First-principles data

DFT (r2SCAN) run on amorphous HfO2 with an IrSc overlayer (remark: a learned potential made the glass) finished: workfunction of the detached gate metal = 3.102 eV, unrelaxed work of separation = 3.710 J/m^2
r²SCAN+rVV10 with HSE06 band edges run on I-42d SiO2 (001)/P63mc AlN (10-10) heterojunction finished: barrier height for holes going from SiO2 to AlN = -1.05 eV, barrier height for electrons going from AlN to SiO2 = 1.13 eV